Formula	Symmetry	Case	Method	Result
WNi3(021) slab	Pmmn	NM calculation	r2SCAN meta-GGA	vacuum work function 5.0 eV
Ni2O(PO4)	I4_1/amd	(001)-oriented surface	r2SCAN meta-GGA	E_surf 1.0 J/m^2